Sc4RuPd3 (space group P4/mmm) by PBEsol => average DOS within approximately ±0.4 eV of the Fermi level 0.548 states/eV per atom
CrIr2Pd (space group R-3m), (11-20)-oriented surface, 13.4 Å thick by vdW-DF-C09 (remark: doubtful: it includes the strain energy of another functional's geometry) => E_surf 3.30 J/m^2
V2TaNb2C5 (space group C2/m), neutral vanadium vacancy (Vac_V), simulation box of 30 atoms by HSE06 => average DOS within approximately ±0.4 eV of the Fermi level 0.256 states/eV per atom
BaGa5, (10-10) film, about 8 Å thick, with Al for the outermost Ga by r2SCAN (remark: doubtful) => average DOS within approximately ±0.2 eV of the Fermi level 0.270 states/eV per atom
TaAl6 (space group I4/mmm) by PBEsol (remark: without LO-TO splitting) => ω_max(Γ) 327 cm-1
Ti2NbZn (space group I4/mmm), neutral Ti on the Zn site (Ti_Zn), simulation box of 36 atoms by PBEsol => average DOS within approximately ±0.4 eV of the Fermi level 1.087 states/eV per atom
Nb3Mo2CrC4N2 (space group C2/m) by PET-OMat-S (machine-learned potential) (remark: not the ground state) => B_0 262 GPa
Ag7AuSn (space group Imm2) by SCAN (remark: doubtful: it includes the strain energy of another functional's geometry) => heat of formation -0.01 eV/atom
TiNbAu (space group P4/nmm), neutral Au-on-Ti antisite, 24-atom cell by HSE06 => average DOS within approximately ±0.4 eV of the Fermi level 0.684 states/eV per atom
ordered Sc0.25Ga0.25Al0.25In0.25N (space group Pm) by PBEsol => V/N 12.8 Å³ per atom
Ti5CN4 (space group I4/mmm), neutral Ti vacancy (V_Ti) (next to 4 C and 2 N), supercell size: 50 atoms, reference: pure elements by optB88-vdW (remark: doubtful: it includes the strain energy of another functional's geometry) => energy of formation 5.51 eV
La2ScTiO6 (space group P21/c) by HSEsol => magnetic moment per atom 0.10 μB per atom
Mn3Sn (space group P63/mmc), (10-10)-oriented surface, 13.9 Å thick by PBEsol (remark: doubtful) => calculated bandgap 0.00 eV
Ca4YSe5 (space group I4/m) by HSE06 => average DOS within approximately ±0.4 eV of the Fermi level 0.220 states/eV per atom
Ca2MgCu3As4 (space group C222) by r2SCAN => average DOS within approximately ±0.4 eV of the Fermi level 0.115 states/eV per atom
BaCu2InSe4 (space group I-42m) by r2SCAN => V/N 25.4 Å³ per atom
Mg3ZnSe3Te (space group Pm) by r2SCAN => V/N 27.0 Å³ per atom
Sr3MgAl8 (space group R3m), neutral Sr on the Mg site (Sr_Mg), supercell size: 48 atoms, reference: pure elements by HSE06 (remark: doubtful: it includes the strain energy of another functional's geometry) => energy of formation -1.01 eV
WMo2CrN4 (space group P-6m2), (11-20)-oriented surface, 4.2 Å thick by PBEsol => average DOS within approximately ±0.2 eV of the Fermi level 0.487 states/eV per atom
U4Te3O4 (space group I4/mmm), N atom occupying an O lattice site (N_O), with 12.5% nitrogen by PBEsol => a 3.915 Å, c 27.03 Å, average bond length at the dopant site (4 nearest neighbors) 2.257 Å, lattice volume change on a per-atom basis -0.282 %
Ti2Pd3Ag (space group P4/mmm) by HSE06 (remark: doubtful: it includes the strain energy of another functional's geometry) => heat of formation -0.47 eV/atom
BaOs4Sb12 skutterudite, neutral Sb vacancy (V_Sb), simulation box of 34 atoms by r2SCAN => average DOS within approximately ±0.4 eV of the Fermi level 0.519 states/eV per atom
Ru2CuAl3 (space group Pmma) by HSE06 => calculated bandgap 0.00 eV
Co2Ga2Ge (space group P-3m1) by PBEsol (remark: without LO-TO splitting) => ω_max(Γ) 283 cm-1